Calculated properties

r²SCAN+U run on U(PO4)F (Pnma) finished: mean atoms-in-molecules (AIM) basin volume for U = 16.1 Å³, mean atoms-in-molecules (AIM) basin volume for P = 2.8 Å³, mean atoms-in-molecules (AIM) basin volume for O = 15.7 Å³, mean atoms-in-molecules (AIM) basin volume for F = 15.0 Å³
r2SCAN run on Bi3Al5O12 (Ia-3d) finished: mean atoms-in-molecules (AIM) basin volume for Bi = 16.2 Å³, mean atoms-in-molecules (AIM) basin volume for Al = 3.5 Å³, mean atoms-in-molecules (AIM) basin volume for O = 13.7 Å³
r²SCAN+rVV10 run on La2RhBi4 (P-4m2) finished: mean atoms-in-molecules (AIM) basin volume for La = 23.7 Å³, mean atoms-in-molecules (AIM) basin volume for Rh = 22.1 Å³, mean atoms-in-molecules (AIM) basin volume for Bi = 35.3 Å³
r2SCAN run on Ba2CaSn2 (C2/m) finished: mean atoms-in-molecules (AIM) basin volume for Ba = 34.2 Å³, mean atoms-in-molecules (AIM) basin volume for Ca = 17.5 Å³, mean atoms-in-molecules (AIM) basin volume for Sn = 55.7 Å³